First-principles data

Within HISS, an O vacancy near the interface of amorphous Al₂O₃ on cubic bixbyite In₂O₃(001) (at a depth of 0.1 Å in amorphous Al₂O₃ from interface 1) (remark: one site in one model; a nearby site is lower; a lower state of another sort isn't counted; includes a wider rearrangement of the stack; a lower structure may be missing; the same calculation in HSE06 missed its lab check) is found to have an EV-referenced ε(+2/0) of bixbyite In₂O₃ of 3.20 eV.